transition-state theory on rev-vdW-DF2//r2SCAN+rVV10 (no better than guessing on published processes) gives the initial uptake of methylsilane with no inhibitor on clean p(2×2)-reconstructed Si(100) surface with asymmetric dimers compared with amorphous SiO2 bearing 4.1 OH groups per nm² (gas-phase precursor at a pressure of 10 Pa) (remark: this method missed its lab check on sticking probabilities; first steps on ideal surfaces, not a film's selectivity; one patch of a glass that a learned potential made; the slab has a lower form; this approach missed its lab check on selectivity; uptake on bare Si may be too low) a Δlog₁₀(uptake rate) at 400 °C (bare Si minus SiO2) of 8.9 and a Δlog₁₀(uptake rate) at 500 °C (bare Si minus SiO2) of 7.5.